First-principles data

amorphous indium gallium oxide with an atomic In:Ga ratio of 1:5, Ga atom (with a share of the trapped electrons; neighbours O at 1.86, 1.89 and 1.90 Å; nearest metal In at 2.62 Å; 4.11 Å from the defect) at interstitial H (charge -1; as a hydroxyl; nearest metals Ga at 2.3 Å, Ga at 2.7 Å, Ga at 2.7 Å, Ga at 2.7 Å and In at 2.8 Å)
functional: r²SCAN ΔSCF
remark: not checked against measurements; a learned potential made the glass; metals trap two of the electrons, and in HSE06 such forms are almost never as stable as charge +1; includes a lasting rearrangement of the glass; without the cell's charged background, about 0.2 eV higher per unit of positive charge
Ga 2p core-level shift (CLS) from the mean Ga binding energy in the pristine film: -0.48 eV

GaN(0001)–Al2O3 interface structure, Ga atom (bonded to 3 N at 1.99 to 2.05 Å; 1.8 Å from the defect's centre; 0.6 Å into the GaN from the interface at the Ga face (0001) of GaN) at an O vacancy (charge 0; 1.1 Å into the amorphous Al2O3 from the interface at the Ga face (0001) of GaN) in a stack
functional: PBEsol ΔSCF on HSE06 geometries
remark: atoms' shifts narrowly missed their lab check; one small model of the interface; the glass has partly ordered
defect-induced shift in the Ga 2p binding energy of the same atom: -0.55 eV
contribution of initial-state effects to the gallium 2p XPS shift compared with the same atom without the defect: -0.09 eV
final-state component of the Ga 2p CLS vs. the same atom in the defect-free cell: -0.46 eV